We ran HSE06 on Zn4Fe4Rh3VO16 [No. 12] and found that its magnetic moment is 0.07 μ_B/atom.
When Ca3Ti2O7 [No. 139] is calculated with r²SCAN, the magnetic moment is 0.00 μ_B/atom.
When ZrMo2O8 [No. 164] is calculated with optB86b-vdW, the magnetic moment is 0.00 μ_B/atom.
We ran r²SCAN on β-MoGe2 [I4/mmm] and found that its magnetic moment is 0.00 μ_B/atom.
We ran r²SCAN on Y10OsAl3 [No. 194] and found that its magnetic moment is 0.00 μ_B/atom.
We ran r2SCAN+rVV10 on Y2SnSb [Cmcm] and found that its magnetic moment is 0.00 μ_B/atom.
We ran r²SCAN on ZrFe3 [No. 194] and found that its magnetic moment is 1.63 μ_B/atom.
We ran r²SCAN on Sc12Cu5Sn [No. 71] (remark: the magnetic order is undecided) and found that its magnetic moment is 0.03 μ_B/atom.
We ran r²SCAN on Lu4Zr3O12 [No. 2] and found that its magnetic moment is 0.00 μ_B/atom.
When Nb2Mo2AlC3 [No. 194] is calculated with LDA, the magnetic moment is 0.00 μ_B/atom.
We ran r2SCAN+rVV10 on LaAuTe2 [No. 57] and found that its magnetic moment is 0.00 μ_B/atom.
When LaNi4Cu [No. 187] is calculated with r²SCAN, the magnetic moment is 0.17 μ_B/atom.
When lithiotantite (LiTa3O8) is calculated with HSE06, the magnetic moment is 0.00 μ_B/atom.
When SrLuCuS3 [No. 63] is calculated with r²SCAN, the magnetic moment is 0.00 μ_B/atom.
We ran r2SCANh on ordered Rb1.5Na0.5RuO4 [No. 164] and found that its magnetic moment is 0.00 μ_B/atom.
When MoPt2-type WPt2 is calculated with PBEsol, the magnetic moment is 0.00 μ_B/atom.
We ran r²SCAN on Cu3Au4Ga [No. 51] and found that its magnetic moment is 0.00 μ_B/atom.
When ordered K0.5Li1.5Al2Se3 [No. 12] is calculated with r2SCAN+rVV10, the magnetic moment is 0.00 μ_B/atom.
We ran r²SCAN on SrW31 [No. 225] and found that its magnetic moment is 0.00 μ_B/atom.
When Sn4TeS3 [Pm] is calculated with optB86b-vdW, the magnetic moment is 0.00 μ_B/atom.
We ran r2SCAN+rVV10 on Sn2GeF8 [No. 12] and found that its magnetic moment is 0.00 μ_B/atom.
When Zr5Mo [C2/m] is calculated with r²SCAN, the magnetic moment is 0.00 μ_B/atom.
When Sn3S4 [No. 14] is calculated with r2SCAN+rVV10, the magnetic moment is 0.00 μ_B/atom.
When BaAu2As4 [No. 70] is calculated with r²SCAN, the magnetic moment is 0.00 μ_B/atom.
When Lu8Bi7TaO32 [No. 5] is calculated with HSE06, the magnetic moment is 0.00 μ_B/atom.
When Ca2Rh3Ge5 [No. 72] is calculated with r²SCAN, the magnetic moment is 0.00 μ_B/atom.
When Li6Ag2Sn [No. 166] is calculated with r2SCAN+rVV10, the magnetic moment is 0.00 μ_B/atom.
We ran r²SCAN on Rb2CdGeSe4 [No. 121] and found that its magnetic moment is 0.00 μ_B/atom.
When LaIrO3 [Pnma] is calculated with r²SCAN, the magnetic moment is 0.00 μ_B/atom.
We ran r2SCAN+rVV10 on L10 CuAu [P4/mmm] and found that its magnetic moment is 0.00 μ_B/atom.
We ran r2SCAN+rVV10 on Sc3Cd2In [P-3m1] (remark: the magnetic order is undecided) and found that its magnetic moment is 0.00 μ_B/atom.
When CrSi15N32 [No. 148] is calculated with r²SCAN (remark: the magnetic order is undecided), the magnetic moment is 0.04 μ_B/atom.